Calculated properties

| Compound | Functional | Pressure coefficient dω/dp of the highest optical phonon [cm-1/GPa] | Gruneisen parameter of the highest phonon mode | γ$_{min}$ for phonon modes with ω ≥ 50 cm-1 | K$_0$ [GPa] | experiment |
|---|---|---|---|---|---|---|
| AlB2-type hafnium diboride | r2SCAN | 4.3 | 1.36 | 1.35 | 255 | bulk modulus = 222 GPa |